formula	space group	case	method	remark	result
formation of [MoO(C$_6$H$_5$O$_7$)(H$_2$O)$_2$] from [MoO(OH)$_3$(H$_2$O)] and C$_6$H$_8$O$_7$ in aqueous solution with release of 2 H$_2$O	-	ligand, in any protonation state: citrate	ωB97M-V/SMD//B3LYP-D4 with 12 explicit outer waters	not checked against measurements, and ωB97M-V/SMD's mean absolute error on binding constants is 2.5 log units	log10 of the equilibrium constant at 25 °C 7.7; standard Gibbs energy of reaction at 25 °C -44.1 kJ/mol
Mg-doped polar orthorhombic Hf$_{0.25}$Zr$_{0.75}$O$_2$ (Pca2₁) with Mg on 3.12% of cation sites and charge-compensating vacancies on 1.56% of O sites	-	stress-free boundary conditions, one quasirandom Zr$_{24}$Hf$_7$MgO$_{63}$ simulation cell, whole-cell polarization switching that swaps polar and spacer layers	r²SCAN+rVV10	this method missed its lab check; real films switch at far lower fields	intrinsic coercive field from the path's steepest slope (forward) 10.1 MV/cm; intrinsic coercive field from the path's steepest slope (backward) 8.7 MV/cm
baddeleyite-type (P21/c) ZrO$_2$ with Sr substituting 3.12% of the cations, dopant-compensating vacancies on 1.56% of the O sites and additional uncompensated vacancies on 3.12% of the O sites	-	fully relaxed Zr$_{31}$SrO$_{61}$ supercell, one special quasi-random structure	r²SCAN+rVV10	not checked against measurements	energy relative to the polar Pca21 phase -14.9 meV per formula unit
β-Si3N4	P63/m	Rh on Si's site, charge -2, spin 3/2, about Cs symmetry, nucleus: N with 3 Si at 1.70 to 1.75 Å, 4.53 Å from the atom with the most spin, mean of 2 alike	r²SCAN on HSE06 geometries	-	quadrupole coupling eQVzz/h of ¹⁴N -1.98 MHz; net spin on the atom (in its Voronoi cell) 0.008 electrons
uncovered (110) surface of SnO$_2$ with the rutile structure	-	ordered monolayer of the alcohol C18H38O (R-OH → RO* + H*, R = octadecyl, H* on a surface anion), packing density 3.11 molecules/nm², 2 per supercell	BEEF-vdW on rev-vdW-DF2 geometries	this kind of calculation missed its lab check; sensitive to the slab's thickness; such changes were mostly too negative	change in work function on coating (the step in the vacuum level, with no band bending) -1.15 eV
CH$_3$CH$_2$I* → CH$_2$CH$_2$I* + H* on Cp-precovered Mo(110) (2.3 Cp/nm²)	-	A = 1.75 nm²	harmonic transition-state theory on optB88-vdW//rev-vdW-DF2	the same calculation in rev-vdW-DF2 missed its lab check on clean surfaces' barriers; any barrier to entering the layer is left out; the saddle is mainly another motion than the bond's breaking; further bonds break past the saddle	log10 of the reaction probability per collision from the gas (300 °C, if the layer doesn't block it) 0.0
bare (0001)-oriented slab of hexagonal La$_2$O$_3$	-	F atom (bonded to C, and to La of the surface) of intact adsorbed hexafluoroacetylacetone (enol), areal coverage of 0.83 per square nanometer	HSE06 ΔSCF on r²SCAN+rVV10 geometries	its lab check passed, but had no case like this; a little less sure, as it converged slowly	core-level F 1s binding energy (from the vacuum level of the adsorbate-free surface, calibrated to one measured line) 692.85 eV
H-terminated Si$_{0.5}$Ge$_{0.5}$(100)-(2×1) (one H per dimer atom) after addition of 2.4 HF per nm²	-	recoil ejection of F from the surface, outermost F atom with 1 F-Si bond to the surface, recoil along the outward surface normal, 1.22 nm² cell, 0 K	HSE06 on r²SCAN geometries	not checked against measurements	frozen-atom removal energy (to take neutral F far away with every atom frozen) 6.58 eV